CoH6InNa2 [Fm-3m, #225] by HSE06 hybrid DFT → calculated least direct gap 0.56 eV
AuRb [Fm-3m, #225] by HSE06 hybrid DFT → calculated least direct gap 2.56 eV
TlPbAcCl6 [Imm2] by HSE06 hybrid DFT → calculated least direct gap 4.51 eV
As2BCs3 [Immm, #71] by r²SCAN+rVV10 → calculated least direct gap 1.90 eV